1. ordered Ge0.125Si0.875 in Amm2: HSE06@PBE computed direct gap Eg,dir 1.204 eV
2. Hf8O13 in R-3: DFT (PBEsol) (remark: doubtful) conduction-band effective mass 0.69 mₑ
3. PbO, sheet, +1.5% uniaxial strain in its plane, at right angles to a shortest lattice vector: DFT (PBEsol) strain energy -0.060 meV atom⁻¹, uniaxial stress (tension positive) -0.042 N/m
4. SrCaGe2O6 in P4/mmm: rigid-ion Morse (force field) (remark: without LO-TO splitting) maximum zone-center phonon frequency (no LO-TO splitting) 789 cm⁻¹
5. Fe3N4 in Fd-3m, on the lattice of Fe3O4: DFT (PBE) average nearest-neighbor distance ⟨dNN⟩ 1.973 Å, mean distance between the nitrogen site and the 4 closest atoms 2.005 Å
6. SnO2 in P3_221: DFT (PBEsol) (remark: without LO-TO splitting) maximum zone-center phonon frequency (no LO-TO splitting) 752 cm⁻¹ [observed: SnO2 (rutile, P42/mnm): highest zone-centre phonon = 776 cm⁻¹ (B2g Raman)]
7. Sc3Y2N5 in C2/m, under biaxial strain of +1.5% in the (001) plane: DFT (PBEsol) longest Y–neighbour distance in the first coordination sphere 2.413 Å, strain along the (001) plane normal -0.722 %
8. SnSiO4 in Cmmm, +1.2% biaxial strain in the (010) plane: DFT (PBEsol) computed direct gap Eg,dir 1.849 eV
9. α-Ta: DFT (r2SCAN) N(E) within ~0.2 eV of EF 1.255 states/eV per atom, mean magnitude of the group velocity on the Fermi surface 6.178 10⁵ m/s
10. RuAg2 in Fm-3m, on the lattice of RuCu2: DFT (PBE) average nearest-neighbor distance ⟨dNN⟩ 2.488 Å, mean distance between the silver site and the 4 closest atoms 2.488 Å
11. ordered InP0.5As0.5 in R3m: PBE+D3 E_f -0.22 eV/atom
12. Cd3Zn2S3Se2 in R3m, -4.5% uniaxial strain along [1-100]: DFT (PBEsol) V/N 23.5 Å^3/atom